First-principles data

r2SCAN+D4 run on Hg7Se5Te2 [R3m] (remark: doubtful: it includes the strain energy of another functional's geometry) finished: formation enthalpy = -0.21 eV per atom